Simulation summary

Experimentally, NiP2 (C2/c) has a density of 4.62 g/cm³.
Task: estimate the r²SCAN result for NiP2 in Pbca.
Answer: density ρ 4.90 g/cm^3, ΔE vs. competing phases -55 meV/atom, E<sub>coh</sub> per atom 4.24 eV/atom and Fermi-level density of states 0.05 per eV per atom

Experimentally, W2C (phase not stated) has a Young's modulus of 419.72 GPa (293 K).
Q: What does r²SCAN give for W<sub>2</sub>C in Pnnm?
A: The shear modulus of elasticity is 177 GPa and the E is 454 GPa.

Q: What does an optimally tuned hybrid with spin-orbit coupling give for CdAlSbSe in R3m?
A: The calculated energy band gap is 1.31 eV.

Q: What does r²SCAN give for Ta<sub>3</sub>W<sub>2</sub>Ni<sub>4</sub> in P4/mmm?
A: The mean E<sub>vac</sub> for a set of vacancies is 2.89 eV.

Task: estimate the r2SCAN+rVV10 result for Na<sub>4</sub>Al<sub>3</sub>Ge<sub>20</sub> in Pm-3n.
Answer: net spin moment 0.00 μB/atom

Task: estimate the r2SCAN+rVV10 result for CsY<sub>10</sub>O<sub>10</sub> in I4/mmm.
Answer: density ρ 3.96 g/cm^3

Q: What does HSE06 give for CaAlCrO<sub>4</sub> in Pnma?
A: The calculated minimum direct energy gap is 5.14 eV.

Task: estimate the r²SCAN result for Cs<sub>4</sub>Sn(SH)<sub>3</sub>(SeH)<sub>3</sub> in R3c.
Answer: self-trapping energy for holes 0.77 eV and self-trapped hole (STH) level above E<sub>v</sub> 2.20 eV

Task: estimate the r2SCAN+U, at the excited state's structure result for LaGdSiO5 in P21/c (site: Gd).
Answer: E<sub>CBM</sub> − E(Ce³⁺ 5d) 0.41 eV

Task: estimate the HSE06 result for CaPo in P6<sub>3</sub>/mmc.
Answer: average volume per atom 35.1 Å³/atom

Task: estimate the r²SCAN result for the LaY<sub>2</sub>W<sub>2</sub>N<sub>7</sub> (510) surface in Cmc2<sub>1</sub>.
Answer: γ<sub>surf</sub> 1.44 J/m2

Task: estimate the r²SCAN result for Zn<sub>3</sub>Ga<sub>3</sub>O<sub>8</sub> in R-3m.
Answer: average volume per atom 10.4 Å³/atom

Task: estimate the r²SCAN result for TiTaW<sub>6</sub>Hg in P4/nmm.
Answer: ΔE<sub>f</sub> -0.04 eV/atom

Task: estimate the r²SCAN result for Ag12AuV11F72 in P2/m.
Answer: average volume per atom 14.8 Å³/atom

Q: What does r2SCAN+rVV10 give for Cs<sub>2</sub>Be<sub>17</sub>FeHf<sub>18</sub>Te<sub>18</sub> in C2?
A: The average volume per atom is 24.9 Å³/atom.

Q: What does the RPA on formation and cohesion (on r2SCAN's orbitals) give for IrSnSb in F-43m?
A: The E<sub>coh</sub> (RPA) is 4.70 eV/atom.